DFT results

| formula | space group | system | functional | remark | result |
|---|---|---|---|---|---|
| hunchunite (Au$_2$Pb) | - | +1.6% biaxial strain in the (001) plane | r2SCAN | doubtful: the k-mesh, or the interpolation on it, may be too coarse | strain energy per atom 3.634 meV atom⁻¹; mean in-plane stress σ$_∥$ (positive = tensile) 1.650 GPa |
| GeSi4C5 | Cm | -1.5% uniaxial strain along [010] | PET-OMAD-S (machine-learned potential) | - | strain energy per atom 3.217 meV atom⁻¹; σ (uniaxial, tension positive) -6.454 GPa |
| rhombohedral Sb | No. 166 | -2% biaxial strain in the (10-10) plane | PBE | - | strain energy per atom 4.469 meV atom⁻¹; mean in-plane stress σ$_∥$ (positive = tensile) -1.203 GPa |
| ordered In$_{0.6}$Al$_{0.4}$As | No. 8 | +3% biaxial strain in the (100) plane | PBE | - | strain energy per atom 15.74 meV atom⁻¹; mean in-plane stress σ$_∥$ (positive = tensile) 3.005 GPa |
| ordered Zn$_{0.5}$Hg$_{0.5}$Se$_{0.5}$Te$_{0.5}$ | No. 25 | +1% biaxial strain in the (100) plane, other dimensions held | PBE+D3 | - | strain energy per atom 1.598 meV atom⁻¹; mean in-plane stress σ$_∥$ (positive = tensile) 1.098 GPa |
| ordered Ge$_{0.5}$Si$_{0.5}$O$_2$ | No. 65 | +1.5% biaxial strain in the (001) plane, other dimensions held | PET-OMat-S (machine-learned potential) | - | strain energy per atom 5.398 meV atom⁻¹; mean in-plane stress σ$_∥$ (positive = tensile) 6.191 GPa |
| SrPbTi2O6 | P4/mmm | +1% biaxial strain in the (001) plane, other dimensions held | r2SCAN | - | strain energy per atom 2.946 meV atom⁻¹; mean in-plane stress σ$_∥$ (positive = tensile) 4.269 GPa |
| GaAlN2 | P3m1 | +0.5% biaxial strain in the (0001) plane | CHGNet 0.3.0 (machine-learned potential) | - | strain energy per atom 0.543 meV atom⁻¹; mean in-plane stress σ$_∥$ (positive = tensile) 1.469 GPa |